DFT results

Compound & Space group & System & Functional & Remark & Result \\
\hline
RuIn3 & P42/mnm & +2.4% shear strain between [001] and [110] & PBEsol & - & E$_{strained}$ − E$_{unstrained}$ 2.670 meV per atom; τ 1.616 GPa \\
rock-salt PbS & - & +1% biaxial strain in the (111) plane & PET-OMAD-S (machine-learned potential) & - & E$_{strained}$ − E$_{unstrained}$ 0.936 meV per atom; ⟨σ$_∥$⟩ (tension positive) 0.573 GPa \\
BaSbO3 & R-3 & -2.25% biaxial strain in the (11-20) plane & PBEsol & - & E$_{strained}$ − E$_{unstrained}$ 9.671 meV per atom; ⟨σ$_∥$⟩ (tension positive) -4.930 GPa \\
Ruddlesden-Popper Ba$_2$ZrO$_4$ & - & -1% uniaxial strain along [100] & PET-MAD-S 1.6 (machine-learned potential) & - & E$_{strained}$ − E$_{unstrained}$ 1.117 meV per atom; uniaxial normal stress (compression negative) -2.104 GPa \\
WSSe & #164 & -1.6% biaxial strain in the (0001) plane & PET-OMat-S+D3(BJ) (machine-learned potential) & - & E$_{strained}$ − E$_{unstrained}$ 7.653 meV per atom; ⟨σ$_∥$⟩ (tension positive) -4.181 GPa \\
ordered Cd$_{0.5}$Zn$_{0.5}$Se$_{0.5}$Te$_{0.5}$ & #156 & -1.5% biaxial strain in the (0001) plane & PET-MAD-S 1.6 (machine-learned potential) & - & E$_{strained}$ − E$_{unstrained}$ 3.480 meV per atom; ⟨σ$_∥$⟩ (tension positive) -1.321 GPa \\
2H delafossite AgAlO$_2$ & - & +0.75% biaxial strain in the (11-20) plane & CHGNet 0.3.0 (machine-learned potential) & - & E$_{strained}$ − E$_{unstrained}$ 1.014 meV per atom; ⟨σ$_∥$⟩ (tension positive) 1.922 GPa \\
two-layer pseudowollastonite (CaSiO$_3$) & - & +1% biaxial strain in the (001) plane & rigid-ion Morse (force field) & - & E$_{strained}$ − E$_{unstrained}$ 0.640 meV per atom; ⟨σ$_∥$⟩ (tension positive) 0.714 GPa \\
cubic TiS2 & Fd-3m & -0.75% biaxial strain in the (110) plane & PBEsol & - & E$_{strained}$ − E$_{unstrained}$ 0.746 meV per atom; ⟨σ$_∥$⟩ (tension positive) -0.868 GPa \\
YTeBr & #59 & +1% biaxial strain in the (001) plane & rVV10 & - & E$_{strained}$ − E$_{unstrained}$ 1.814 meV per atom; ⟨σ$_∥$⟩ (tension positive) 0.814 GPa \\
AgPbBr$_3$ & #6 & +1.2% biaxial strain in the (001) plane & PBEsol & - & E$_{strained}$ − E$_{unstrained}$ 0.927 meV per atom; ⟨σ$_∥$⟩ (tension positive) 0.346 GPa \\
NaAgGa$_2$Te$_4$ & #82 & -1.5% biaxial strain in the (001) plane & WC & - & E$_{strained}$ − E$_{unstrained}$ 1.363 meV per atom; ⟨σ$_∥$⟩ (tension positive) -0.463 GPa \\
SiO$_2$ & #20 & +3% uniaxial strain along [001] & non-SCC DFTB (tight binding) & - & E$_{strained}$ − E$_{unstrained}$ 1.159 meV per atom; uniaxial normal stress (compression negative) 0.808 GPa \\
BeZn$_3$S$_4$ & #215 & +1.6% uniaxial strain along [001], other dimensions held & PET-OMat-S (machine-learned potential) & - & E$_{strained}$ − E$_{unstrained}$ 1.663 meV per atom; uniaxial normal stress (compression negative) 1.735 GPa \\
Ga$_2$Se$_3$ & #109 & +1.2% biaxial strain in the (001) plane & PET-OMAD-S (machine-learned potential) & - & E$_{strained}$ − E$_{unstrained}$ 1.653 meV per atom; ⟨σ$_∥$⟩ (tension positive) 0.785 GPa \\
Sn$_2$TiS$_2$Se$_4$ & #164 & +1.5% biaxial strain in the (0001) plane & rVV10 & - & E$_{strained}$ − E$_{unstrained}$ 3.997 meV per atom; ⟨σ$_∥$⟩ (tension positive) 1.688 GPa \\
rhombohedral BaTiO$_3$ & - & +1.6% biaxial strain in the (11-20) plane & MACE-MPA-0 (machine-learned potential) & - & E$_{strained}$ − E$_{unstrained}$ 4.604 meV per atom; ⟨σ$_∥$⟩ (tension positive) 3.251 GPa \\
NaAcSbH & #187 & +1% uniaxial strain along [0001] & PBEsol & - & E$_{strained}$ − E$_{unstrained}$ 0.592 meV per atom; uniaxial normal stress (compression negative) 0.826 GPa \\
ordered Hf$_{0.5}$Zr$_{0.5}$O$_2$ & #119 & -0.75% biaxial strain in the (001) plane & PET-MAD-S 1.6 (machine-learned potential) & - & E$_{strained}$ − E$_{unstrained}$ 1.324 meV per atom; ⟨σ$_∥$⟩ (tension positive) -1.988 GPa \\
ordered Mg$_2$Ta$_{0.5}$Nb$_{0.5}$N$_3$ & #8 & +0.8% biaxial strain in the (100) plane & PET-OMAD-S (machine-learned potential) & - & E$_{strained}$ − E$_{unstrained}$ 0.918 meV per atom; ⟨σ$_∥$⟩ (tension positive) 1.392 GPa \\
Cd2Zr3O8 & C2/m & -0.8% uniaxial strain along [001] & r2SCAN & - & E$_{strained}$ − E$_{unstrained}$ 0.476 meV per atom; uniaxial normal stress (compression negative) -1.339 GPa \\
NaTl3Br4 & Cmmm & +3% uniaxial strain along [010] & MACE-MPA-0 (machine-learned potential) & - & E$_{strained}$ − E$_{unstrained}$ 2.905 meV per atom; uniaxial normal stress (compression negative) 0.795 GPa \\
3R-MoS2 & R3m & +3% uniaxial strain along [11-20] & LDA & - & E$_{strained}$ − E$_{unstrained}$ 9.511 meV per atom; uniaxial normal stress (compression negative) 5.928 GPa \\
gamma-GaSe & R3m & +1.5% shear strain between [11-20] and [1-100] & LDA & - & E$_{strained}$ − E$_{unstrained}$ 0.639 meV per atom; τ 0.575 GPa \\
Al3GaO4 & P1 & -2.4% uniaxial strain along [001] & PBEsol & - & E$_{strained}$ − E$_{unstrained}$ 3.501 meV per atom; uniaxial normal stress (compression negative) -3.113 GPa \\
ordered Hf$_{0.8}$Ti$_{0.2}$S$_{1.2}$Se$_{0.8}$ & #156 & +1% uniaxial strain along [1-100], other dimensions held & rVV10 & - & E$_{strained}$ − E$_{unstrained}$ 0.799 meV per atom; uniaxial normal stress (compression negative) 1.199 GPa \\
Ta$_2$PtPd & #65 & +1% biaxial strain in the (001) plane & HSEsol & doubtful & E$_{strained}$ − E$_{unstrained}$ 5.231 meV per atom \\
K$_2$ZnGeCl$_6$ & #146 & +1.5% biaxial strain in the (10-10) plane & r2SCAN & - & E$_{strained}$ − E$_{unstrained}$ 0.314 meV per atom; ⟨σ$_∥$⟩ (tension positive) 0.112 GPa \\
SrNiF$_6$ & #166 & -4.5% biaxial strain in the (11-20) plane, other dimensions held & r2SCAN & - & E$_{strained}$ − E$_{unstrained}$ 31.41 meV per atom; ⟨σ$_∥$⟩ (tension positive) -10.70 GPa \\
stannite Cu2ZnGeSe4 & I-42m & -1% biaxial strain in the (001) plane & PBEsol & - & E$_{strained}$ − E$_{unstrained}$ 1.066 meV per atom; ⟨σ$_∥$⟩ (tension positive) -0.807 GPa \\
Al2CO & P-4m2 & +2% biaxial strain in the (001) plane, other dimensions held & PBEsol & - & E$_{strained}$ − E$_{unstrained}$ 10.49 meV per atom; ⟨σ$_∥$⟩ (tension positive) 7.494 GPa \\
AgGaSe2O8 & C2/m & -2% biaxial strain in the (001) plane & r2SCAN+D3(BJ)-ATM & - & E$_{strained}$ − E$_{unstrained}$ 4.987 meV per atom; ⟨σ$_∥$⟩ (tension positive) -3.124 GPa \\